Calculated properties

Zr3P2Te (space group R-3m), wavelength: 633, thickness: 10 / PBEsol / CIE 1976 colour parameter b*: 10 / C*_ab: 11 / flat-surface absorptance averaged over the solar spectrum: 44 % / T_vis (daylight, 10 nm thick film): 33 % / spectral width of the hyperbolic region: 0.00 eV / reflectance contrast between polarisations at 633 nm: 9 points
Ge1 Pt4 (space group Cmmm), wavelength: 800, thickness: 10 / PBEsol / CIE 1976 colour parameter b*: 3 / C*_ab: 5 / flat-surface absorptance averaged over the solar spectrum: 34 % / T_vis (daylight, 10 nm thick film): 29 % / spectral width of the hyperbolic region: 0.00 eV / reflectance contrast between polarisations at 800 nm: 2 points
Au2 Sn1 Zn2 (space group I4/mmm), wavelength: 633, thickness: 10 / PBEsol / CIE 1976 colour parameter b*: 1 / C*_ab: 1 / flat-surface absorptance averaged over the solar spectrum: 23 % / T_vis (daylight, 10 nm thick film): 19 % / spectral width of the hyperbolic region: 0.00 eV / reflectance contrast between polarisations at 633 nm: 16 points
Li1 Mg4 Sn2 (space group P4/mmm), wavelength: 250, thickness: 10 / PBEsol / CIE 1976 colour parameter b*: -5 / C*_ab: 6 / flat-surface absorptance averaged over the solar spectrum: 39 % / T_vis (daylight, 10 nm thick film): 10 % / spectral width of the hyperbolic region: 0.00 eV / reflectance contrast between polarisations at 250 nm: 1 points
Bi1 Na1 Tl2 (space group Fm-3m), wavelength: 300, thickness: 10 / PBEsol / CIE 1976 colour parameter b*: -5 / C*_ab: 5 / flat-surface absorptance averaged over the solar spectrum: 36 % / T_vis (daylight, 10 nm thick film): 10 % / spectral width of the hyperbolic region: 0.00 eV / reflectance contrast between polarisations at 300 nm: 0 points
Ir6 Os1 Sc1 (space group Fm-3m), wavelength: 633, thickness: 10 / PBEsol / CIE 1976 colour parameter b*: 4 / C*_ab: 4 / flat-surface absorptance averaged over the solar spectrum: 27 % / T_vis (daylight, 10 nm thick film): 13 % / spectral width of the hyperbolic region: 0.00 eV / reflectance contrast between polarisations at 633 nm: 0 points
In1 Li1 Zn1 (space group P-6m2), wavelength: 300, thickness: 10 / PBEsol / CIE 1976 colour parameter b*: -6 / C*_ab: 6 / flat-surface absorptance averaged over the solar spectrum: 26 % / T_vis (daylight, 10 nm thick film): 13 % / spectral width of the hyperbolic region: 0.00 eV / reflectance contrast between polarisations at 300 nm: 16 points
Ge1 Ru2 Y5 (space group I4/mcm), wavelength: 633, thickness: 10 / PBEsol / CIE 1976 colour parameter b*: 1 / C*_ab: 2 / flat-surface absorptance averaged over the solar spectrum: 40 % / T_vis (daylight, 10 nm thick film): 22 % / spectral width of the hyperbolic region: 0.00 eV / reflectance contrast between polarisations at 633 nm: 7 points
Sc2Cd6SnC (space group R3m), wavelength: 532, thickness: 10 / PBEsol / CIE 1976 colour parameter b*: 2 / C*_ab: 4 / flat-surface absorptance averaged over the solar spectrum: 19 % / T_vis (daylight, 10 nm thick film): 19 % / spectral width of the hyperbolic region: 0.00 eV / reflectance contrast between polarisations at 532 nm: 8 points
Hf1 Sc2 Se4 (space group Cmmm), wavelength: 633, thickness: 200 / PBEsol / CIE 1976 colour parameter b*: -4 / C*_ab: 6 / flat-surface absorptance averaged over the solar spectrum: 60 % / T_vis (daylight, 200 nm thick film): 0.0 % / spectral width of the hyperbolic region: 0.00 eV / reflectance contrast between polarisations at 633 nm: 4 points
B2 CaHg, wavelength: 633, thickness: 10 / PBEsol / CIE 1976 colour parameter b*: 3 / C*_ab: 4 / flat-surface absorptance averaged over the solar spectrum: 27 % / T_vis (daylight, 10 nm thick film): 44 % / spectral width of the hyperbolic region: 0.00 eV / reflectance contrast between polarisations at 633 nm: 0 points
yttrium dodecaboride (space group Fm-3m), wavelength: 633, thickness: 10 / r2SCAN / CIE 1976 colour parameter b*: -5 / C*_ab: 5 / flat-surface absorptance averaged over the solar spectrum: 52 % / T_vis (daylight, 10 nm thick film): 46 % / spectral width of the hyperbolic region: 0.00 eV / reflectance contrast between polarisations at 633 nm: 0 points
Pb3Zn17S17 (space group P3m1), wavelength: 555, thickness: 200 / r2SCAN / CIE 1976 colour parameter b*: -1 / C*_ab: 1 / flat-surface absorptance averaged over the solar spectrum: 75 % / T_vis (daylight, 200 nm thick film): 4 % / spectral width of the hyperbolic region: 0.41 eV / reflectance contrast between polarisations at 555 nm: 21 points
Ga2 Pt2 Sn1 (space group P-3m1), wavelength: 633, thickness: 10 / PBEsol / CIE 1976 colour parameter b*: 9 / C*_ab: 9 / flat-surface absorptance averaged over the solar spectrum: 25 % / T_vis (daylight, 10 nm thick film): 26 % / spectral width of the hyperbolic region: 0.00 eV / reflectance contrast between polarisations at 633 nm: 11 points
B1 Mg2 (space group Pnma), wavelength: 250, thickness: 10 / PBEsol / CIE 1976 colour parameter b*: -3 / C*_ab: 3 / flat-surface absorptance averaged over the solar spectrum: 37 % / T_vis (daylight, 10 nm thick film): 15 % / spectral width of the hyperbolic region: 0.80 eV / reflectance contrast between polarisations at 250 nm: 5 points
Al3 Ca2 Zn1 (space group R-3m), wavelength: 555, thickness: 10 / PBEsol / CIE 1976 colour parameter b*: 1 / C*_ab: 4 / flat-surface absorptance averaged over the solar spectrum: 31 % / T_vis (daylight, 10 nm thick film): 25 % / spectral width of the hyperbolic region: 0.00 eV / reflectance contrast between polarisations at 555 nm: 9 points
LiMgB (space group F-43m), wavelength: 250, thickness: 10 / PBEsol / CIE 1976 colour parameter b*: 34 / C*_ab: 35 / flat-surface absorptance averaged over the solar spectrum: 21 % / T_vis (daylight, 10 nm thick film): 65 % / spectral width of the hyperbolic region: 0.00 eV / reflectance contrast between polarisations at 250 nm: 0 points
Cd2 Hg1 Li1 Mg2 (space group Pmma), wavelength: 250, thickness: 10 / PBEsol / CIE 1976 colour parameter b*: 1 / C*_ab: 1 / flat-surface absorptance averaged over the solar spectrum: 18 % / T_vis (daylight, 10 nm thick film): 20 % / spectral width of the hyperbolic region: 0.00 eV / reflectance contrast between polarisations at 250 nm: 2 points
Ca2Tl (space group P63/mmc), wavelength: 300, thickness: 10 / r2SCAN / CIE 1976 colour parameter b*: 7 / C*_ab: 7 / flat-surface absorptance averaged over the solar spectrum: 45 % / T_vis (daylight, 10 nm thick film): 33 % / spectral width of the hyperbolic region: 0.00 eV / reflectance contrast between polarisations at 300 nm: 1 points
Al2 Pt2 Y1 (space group I4/mmm), wavelength: 633, thickness: 10 / PBEsol / CIE 1976 colour parameter b*: 20 / C*_ab: 20 / flat-surface absorptance averaged over the solar spectrum: 32 % / T_vis (daylight, 10 nm thick film): 40 % / spectral width of the hyperbolic region: 0.00 eV / reflectance contrast between polarisations at 633 nm: 2 points
stumpflite (PtSb), wavelength: 1064, thickness: 10 / PBEsol / CIE 1976 colour parameter b*: 9 / C*_ab: 9 / flat-surface absorptance averaged over the solar spectrum: 29 % / T_vis (daylight, 10 nm thick film): 25 % / spectral width of the hyperbolic region: 0.00 eV / reflectance contrast between polarisations at 1064 nm: 9 points
In2 Pd1 Pt1 (space group Fm-3m), wavelength: 800, thickness: 10 / PBEsol / CIE 1976 colour parameter b*: -1 / C*_ab: 1 / flat-surface absorptance averaged over the solar spectrum: 32 % / T_vis (daylight, 10 nm thick film): 40 % / spectral width of the hyperbolic region: 0.00 eV / reflectance contrast between polarisations at 800 nm: 0 points
LiMg2In3 (space group Pmma), wavelength: 250, thickness: 10 / PBEsol / CIE 1976 colour parameter b*: 0.00 / C*_ab: 0.00 / flat-surface absorptance averaged over the solar spectrum: 15 % / T_vis (daylight, 10 nm thick film): 19 % / spectral width of the hyperbolic region: 0.00 eV / reflectance contrast between polarisations at 250 nm: 4 points
Mo5 Nb1 (space group P-3m1), wavelength: 633, thickness: 10 / r2SCAN / CIE 1976 colour parameter b*: 0.00 / C*_ab: 1 / flat-surface absorptance averaged over the solar spectrum: 33 % / T_vis (daylight, 10 nm thick film): 14 % / spectral width of the hyperbolic region: 0.00 eV / reflectance contrast between polarisations at 633 nm: 1 points
Hg3 Li5 (space group P63/mcm), wavelength: 633, thickness: 10 / PBEsol / CIE 1976 colour parameter b*: 5 / C*_ab: 6 / flat-surface absorptance averaged over the solar spectrum: 18 % / T_vis (daylight, 10 nm thick film): 43 % / spectral width of the hyperbolic region: 0.00 eV / reflectance contrast between polarisations at 633 nm: 3 points
Sc2NF2 (space group P-3m1), wavelength: 633, thickness: 10 / PBE / CIE 1976 colour parameter b*: -2 / C*_ab: 18 / flat-surface absorptance averaged over the solar spectrum: 52 % / T_vis (daylight, 10 nm thick film): 69 % / spectral width of the hyperbolic region: 1.68 eV / reflectance contrast between polarisations at 633 nm: 26 points
KZr3C2O2 (space group R-3m), wavelength: 633, thickness: 10 / PBEsol / CIE 1976 colour parameter b*: 3 / C*_ab: 18 / flat-surface absorptance averaged over the solar spectrum: 59 % / T_vis (daylight, 10 nm thick film): 60 % / spectral width of the hyperbolic region: 0.91 eV / reflectance contrast between polarisations at 633 nm: 9 points
Li2Cd2In (space group R3m), wavelength: 300, thickness: 10 / PBEsol / CIE 1976 colour parameter b*: -1 / C*_ab: 4 / flat-surface absorptance averaged over the solar spectrum: 29 % / T_vis (daylight, 10 nm thick film): 19 % / spectral width of the hyperbolic region: 0.00 eV / reflectance contrast between polarisations at 300 nm: 3 points
Au1 Cs1 K1 (space group Pnma), wavelength: 633, thickness: 10 / r2SCAN / CIE 1976 colour parameter b*: 46 / C*_ab: 49 / flat-surface absorptance averaged over the solar spectrum: 59 % / T_vis (daylight, 10 nm thick film): 80 % / spectral width of the hyperbolic region: 0.00 eV / reflectance contrast between polarisations at 633 nm: 5 points
Pd2TeSe6 (space group R-3), wavelength: 633, thickness: 10 / r2SCAN / CIE 1976 colour parameter b*: 4 / C*_ab: 5 / flat-surface absorptance averaged over the solar spectrum: 23 % / T_vis (daylight, 10 nm thick film): 17 % / spectral width of the hyperbolic region: 0.00 eV / reflectance contrast between polarisations at 633 nm: 4 points
As2 Cs1 Sn1 Zn4 (space group P4/mmm), wavelength: 633, thickness: 10 / r2SCAN / CIE 1976 colour parameter b*: -8 / C*_ab: 9 / flat-surface absorptance averaged over the solar spectrum: 59 % / visible light transmittance of a 10 nm thick film: 37 % / spectral width of the hyperbolic region: 0.81 eV
Ti2Au2Al (space group I4/mmm), wavelength: 300, thickness: 10 / PBEsol / CIE 1976 colour parameter b*: 5 / C*_ab: 5 / flat-surface absorptance averaged over the solar spectrum: 36 % / T_vis (daylight, 10 nm thick film): 16 % / spectral width of the hyperbolic region: 0.00 eV / reflectance contrast between polarisations at 300 nm: 7 points